Calculations on ordered CuIn0.5Al0.5S1.5Te0.25Se0.25 (P1, triclinic) with PBEsol yield an energy of mixing ΔE_mix (reference states: Cu2InAlS3Se and Cu2InAlS3Te, both in space group P1) of 2.861 meV atom⁻¹.